Simulation summary

hexagonal SiC (P6₃mc), interstitial lithium at an a-type threading edge dislocation (TED), 4H crystal, dislocation running along [0001], b = 1/3⟨11-20⟩, plane of glide (1-100), energetically preferred core of those found, line coverage of one defect per 10.1 Å / r²SCAN / nearest-neighbour distance of Li in the bulk, charge state +1: 1.89 angstrom / Löwdin charge of Li in the bulk, charge state +1: 0.79 e
cubic ZnS (F-43m), Li_Zn at the Zn core of the 30° Shockley partial dislocation, Burgers vector 1/6⟨112⟩, line along ⟨110⟩, glide plane (111), core structure: glide set, unreconstructed, one defect per 15.2 Å of line / r²SCAN / nearest-neighbor distance of Li at the dislocation core, charge state -1: 2.27 angstrom / q_Löwdin(Li) at the dislocation core, defect charge q = -1: 0.62 e / lowest-energy site to core center distance (q = -1): 0.1 angstrom / ΔV/V (Voronoi) of its most favorable site in the clean core (q = -1): 14.1 %